Computed values

At the RPBE level, InAs in No. 216 (stretched along [111] with all other stress components relaxed to a constant 8 GPa hydrostatic pressure, stress and strain in excess of their hydrostatic values) shows a true axial stress σt under 1% tensile strain of 0.92 GPa, a true axial stress σt under 2.5% tensile strain of 2.31 GPa, a true axial stress σt under 5% tensile strain of 4.68 GPa, a true axial stress σt under 7.5% tensile strain of 7.06 GPa, a true axial stress σt under 10% tensile strain of 9.32 GPa and a true axial stress σt under 12.5% tensile strain of 11.4 GPa.
At the HISS level, an iron substitutional on hafnium (FeHf) in ordered Hf₀.₅Zr₀.₅O₂ in No. 7 (spin state with total moment 6 μB for defect charge 0 and 5 μB for defect charge -1) (remark: the same atoms are lower as another defect; the spin is unsure; such values missed their lab check) shows a vertical emission energy for radiative electron capture at charge state 0 of 3.61 eV and a vertical optical ionization energy, electron to the conduction band, initial charge state -1 of 6.49 eV.
At the r2SCAN meta-GGA level, molybdenum diffusing interstitially in HfC in No. 225 (remark: not checked against measurements) shows a 3D migration barrier of 0.91 eV and a dissolution energy of Mo at the rate-limiting saddle point (reference: bulk molybdenum) of 10.67 eV.
According to HSE06 + one-dimensional multiphonon theory, a cobalt substitutional on yttrium (CoY) in bixbyite Y₂O₃ (Y site surrounded by 6 O atoms averaging 2.28 Å away, m_tot(q = -1) = 3 μB, m_tot(q = -2) = 2 μB, q = -1 not in its ground-state configuration) (remark: a real capture probably passes through an excited state; one vibration describes it poorly; such values missed their lab check badly, and real capture can be far faster) has a direct MPE electron capture cross section at 300 K (initial charge -1) of 3.1e-19 cm², a direct MPE electron capture cross section at 150 K (initial charge -1) of 7e-22 cm², a direct MPE electron capture cross section at 450 K (initial charge -1) of 3.4e-18 cm², a direct multiphonon rate coefficient for electron capture at T = 300 K into the defect with initial charge q = -1 of 5e-12 cm³/s and a thermal activation energy of σn near 300 K, electron capture at q = -1 of 0.18 eV.